[r2SCAN+rVV10] hexagonal LaPt₄Ga₆ [P6̄m2]: D_calc = 11.82 g/cc, decomposition energy ΔEd (compound minus competing phases) = 4 meV/atom, cohesive energy (E_coh) = 5.10 eV/atom, DOS at EF = 0.37 per eV per atom
[r2SCAN+rVV10] monoclinic Y₂GaSn [P2₁/m]: D_calc = 5.98 g/cc, decomposition energy ΔEd (compound minus competing phases) = 7 meV/atom, cohesive energy (E_coh) = 4.65 eV/atom, DOS at EF = 0.64 per eV per atom